Simulation summary

V3CoRh6 [P2_1/m]; r²SCAN; main component Vzz of the EFG tensor at Co 0.77 ×10²¹ V/m²; cobalt electric field gradient (EFG) asymmetry parameter 0.35; magnitude of the Co quadrupole coupling constant 7.84 MHz; highest zero-field quadrupole resonance frequency of the Co nuclei 1.66 MHz
YRuB [P-6m2]; r²SCAN; main component Vzz of the EFG tensor at B 1.28 ×10²¹ V/m²; boron electric field gradient (EFG) asymmetry parameter 0.00; magnitude of the B quadrupole coupling constant 1.25 MHz; highest zero-field quadrupole resonance frequency of the B nuclei 0.626 MHz
α-Cu7PSe6; r²SCAN; main component Vzz of the EFG tensor at P 0.21 ×10²¹ V/m²; phosphorus electric field gradient (EFG) asymmetry parameter 0.51
BaAg2In3 [Cmcm]; r²SCAN; main component Vzz of the EFG tensor at Ba 5.33 ×10²¹ V/m²; barium electric field gradient (EFG) asymmetry parameter 0.92; magnitude of the Ba quadrupole coupling constant 30.4 MHz; highest zero-field quadrupole resonance frequency of the Ba nuclei 17.2 MHz; main component Vzz of the EFG tensor at Ag 3.40 ×10²¹ V/m²; silver electric field gradient (EFG) asymmetry parameter 0.65